Calculations on BiAg₃Se₄ [P4̄3m] with HSE06 yield a computed band gap of 0.0 eV.
With LAK, we obtain for Pt₂MoSe₅Te [Cm] (+1.5% strain along the [010] axis, no transverse cell relaxation) a computed band gap of 0.3 eV.
Calculations on Y2LuZn6Al6 [Fmmm] with HISS yield a computed band gap of 0.0 eV.
Calculations on Pb₄As₂O [I4mm] (keeping the Ba₄As₂O lattice) with HSE06 yield a computed smallest direct gap of 0.635 eV.
Calculations on MgNiGa5 [P4/mmm] with PBEsol yield a bulk modulus of 76 GPa.
Calculations on InNb₁₅ [Pm3̄m] with r²SCAN yield a computed band gap of 0.0 eV.
Calculations on ZnCdPb₂Se₄ [Pm] (under 0.5 GPa pressure) with DSH yield a computed band gap of 2.1 eV.
Calculations on CdPb₃Se₂Te₂ [R3̄m] (biaxial ε∥ = +1.5%, (112̄0) plane) with rSCAN yield a computed smallest direct gap of 1.092 eV.
With MACE-MPA-0+D3(BJ) (machine-learned potential), we obtain for Ca₂CdPBi [Cmc2₁] a formation energy of -0.8 eV/atom.
Calculations on Co₇Cu [P6̄m2] with HISS yield a magnetic moment of 1.8 μB/atom.
Calculations on BaCdS2O8 [R-3] with MACE-MPA-0 (machine-learned potential) yield a shear modulus (Hill average) of 22.75 GPa, a Young's modulus (Hill average) of 58.35 GPa, an elastic constant C11 of 85.90 GPa, an elastic constant C12 of 33.08 GPa, an elastic constant C13 of 33.91 GPa and an elastic constant C33 of 47.15 GPa.
With rev-vdW-DF2, we obtain for Mo4SeTe7 [P3m1] (-1.2% biaxial strain in the (0001) plane) (remark: doubtful: two programs disagree under rev-vdW-DF2) a hole mass (harmonic mean over directions) of 1.930 m_e.
With PBEsol, we obtain for VMnCoS₄ [Cm] (uud spin arrangement) a magnetic moment of 0.1 μB/atom.
Calculations on Ni₃Mg₂Si Laves phase (-2% uniaxial deformation along [0001]) with PET-MAD-S 1.6 (machine-learned potential) yield a volume of 13 Å³/atom.
Calculations on Zr3VMoC5 [Cm] with r2SCAN+SOC yield a density of states within about 0.2 eV of the Fermi level of 0.329 states/eV per atom.
Calculations on GaIn₄AsBi₄ [R3m] with rMS-RPBEl yield a density of states within about 0.2 eV of the Fermi level of 0.149 states/eV per atom.